Simulation summary

Ba6SiGeO2 (space group I-42m) by LAK (remark: doubtful: it includes the strain energy of another functional's geometry) -> ΔE_mix vs. I4/mcm Ba3GeO and I4/mcm Ba3SiO -0.203 meV per atom